DFT results

Zr4TiIn5 (space group P4/mmm) / PBEsol / lowest optical phonon at the zone centre (negative if imaginary): 48.29 cm⁻¹
FeCo3Ni8 (space group P-31m), (10-10) surface, 3.7 Å film / r²SCAN / net magnetic moment: 1.30 μB per atom
tetragonal BiAgMg (space group No. 129), Bi-site S (S_Bi), 1 out of 8 / MS0 / density of states within about 0.4 eV of the Fermi level: 0.263 states/eV per atom
Y3Ir2RhZn3 (space group P-62m) / r²SCAN / density of states within about 0.4 eV of the Fermi level: 0.465 states/eV per atom